Crystal; Symmetry; Case; Method; Remark; Result
two-atom system of uncharged Al and Cd in free space; -; most stable electronic state found, E = 0 for the dissociated atoms; scalar-relativistic MP2; not checked against measurements; "pair interaction energy at an interatomic distance of 0.5 Å 1181.0 eV; pair interaction energy at an interatomic distance of 0.6 Å 677.8 eV; pair interaction energy at an interatomic distance of 0.7 Å 417.2 eV; pair interaction energy at an interatomic distance of 0.8 Å 268.2 eV; pair interaction energy at an interatomic distance of 0.9 Å 168.4 eV; pair interaction energy at an interatomic distance of 1 Å 105.0 eV"
GaMe3 adsorbed on bare monoclinic ZrO2(-111); -; coverage 0.75 × 10¹⁴ cm⁻², molecular state; r2SCAN+rVV10; -; "net QTAIM charge of the adsorbate -0.04 e; vacuum-level change caused by the adsorbate -0.11 eV"
a C vacancy near the interface of SiO2 on 4H-SiC(11-20); -; 3.8 Å into the 4H-SiC from interface 1, at a site bonded to 4 Si; TASK; "one site in one model; the same calculation in HSE06 missed its lab check"; "effective electron correlation energy, U_eff, of the defect in charge state +1 0.16 eV; effective electron correlation energy, U_eff, of the defect in charge state 0 1.15 eV; effective electron correlation energy, U_eff, of the defect in charge state -1 -0.18 eV"
Sn at the Rh(111)/α-Al2O3(0001) coincidence interface with Al-terminated α-Al2O3; -; solute on the most open Rh site, one per 0.75 nm², 3:1 cell match, 30° rotation, Al2O3 strain -2.2% and -2.2%; r2SCAN meta-GGA; "not checked against measurements; an idealized interface, with no sites tried inside the Al2O3; the cell's two interfaces act on each other across the thin layer; a lower structure may exist; a lower, rearranged form isn't counted; the host has moments that may be an artifact"; ΔE_seg (bulk Rh substitutional reference, negative = exothermic segregation) -0.28 eV
clean TiN(100); -; N atom (bonded to N and C, and to Ti of the surface) of intact adsorbed benzotriazole, θ = 0.86 nm⁻²; RPBE ΔSCF on r2SCAN+rVV10 geometries; not checked against measurements; core-level N 1s binding-energy shift (relative to N bonded to N and C in gaseous benzotriazole, after adding the adsorbate-free surface's work function) -3.17 eV
aqueous cleavage of the Si-O bond of Si(OH)3-OAl(OH)3⁻ (a cluster model of a silicate of Al) by H3PO4; -; 3 added explicit waters, c(etchant) = 1 mol/L, along the associative path; ωB97M-V/SMD//B3LYP-D4; "this method missed its lab check; includes the metal's uptake of water; the metal may hold too few waters; forms with a further bridge, which can be much lower, were left out"; "E_elec(RC) rel. to isolated reactants -106.6 kJ mol⁻¹; ΔE_elec of TS1 (Si-O formation) vs. separated reactants -28.5 kJ mol⁻¹; relative electronic energy of the first intermediate (adduct, separated reactants = 0) -44.3 kJ mol⁻¹; electronic energy of the second saddle point (H transfer) relative to the separated-reactant asymptote -27.0 kJ mol⁻¹; electronic energy change on forming the second intermediate (an adduct) from the isolated reactants -45.2 kJ mol⁻¹; electronic energy of TS3 (Si-O bond cleavage) relative to the separated reactants -38.1 kJ mol⁻¹"
bare Ru(0001) slab; -; "reaction RuCp2 → C10H9Ru* + H* (by C-H scission; RuCp2 = bis(cyclopentadienyl)ruthenium) at a full inhibitor layer of aniline (bound by aniline → C6H6N* + ½ H2; 1.9 per nm²), less one molecule per cell,, lateral cell area 1.57 nm², under 10 Pa of gas"; transition-state theory on r2SCAN+rVV10; "not checked against measurements; with estimated vibrations"; "Arrhenius parameter E_a for the rate constant from the adsorbed state at 250 °C 0.79 eV; base-10 logarithm of the Arrhenius A factor for reaction from the adsorbed precursor state in s⁻¹ at 250 °C 13.1; log10 k_fwd (k_fwd in s⁻¹, adsorbed reactant) at 250 °C 5.5; log10 of the reverse rate constant in s⁻¹ at 250 °C 7.7; log10 of the reaction probability per impingement at T = 250 °C 0.0"
free-standing rutile (P42/mnm) TiO2(101) slab with 2 cation layers; -; no adsorbates; r2SCAN+rVV10; not checked against measurements; "longitudinal surface stress along the 4.58 Å edge of the surface cell (negative if compressive) 0.01 N/m; surface stress in the in-plane direction orthogonal to the 4.58 Å edge of the surface cell (positive values tensile) 0.03 N/m; magnitude of the shear component of the surface stress along the 4.58 Å axis 0.02 N/m"
a 6-atom Cu cluster on bare GaN(10-10); -; lowest heaped or upright form; r2SCAN+rVV10; -; "minimum Cu-Cu interatomic distance in the cluster 2.32 Å; shortest interatomic distance to N in the surface 1.90 Å; sum of the Bader charges of the cluster atoms 0.65 e; sum of the Hirshfeld spin moments of the cluster atoms 0.0 Bohr magnetons; energy to detach the cluster from the support with its shape held frozen (positive if bound) 9.06 eV"
TiAlN2; I41/amd; Au on N's site, an ordered alloy; r2SCAN meta-GGA; -; "partial charge on gold from Bader analysis -1.31 e; μ(Au) 0.0 Bohr magnetons; relaxation volume 19.2 Å3; nearest Au–Al separation 2.30 Å; nearest Au–Ti separation 2.35 Å; nearest Au–N separation 2.87 Å"
gas-phase ion-pair formation e⁻ + SiH3CH2SiH2Me → SiH2Me⁻ + CH2SiH3⁺ (rearranged) + e⁻; -; parent molecule: 1,3-disilabutane; ωB97M-V//ωB97X-D3(BJ); not checked against measurements; thermochemical onset at 0 K 9.53 eV
rutile GeO2; P42/mnm; Sb on Ge's site, charge +1, atom: Ge with 6 O at 1.85 to 1.91 Å, 2.9 Å from the defect; r2SCAN ΔSCF; such values missed their lab check; "Ge 2p XPS chemical shift relative to the defect-free host 0.40 eV; initial-state contribution to the Ge 2p core-level shift relative to the perfect crystal 0.41 eV; ΔE_B(Ge 2p) due to final-state effects (vs. the pristine host) -0.01 eV"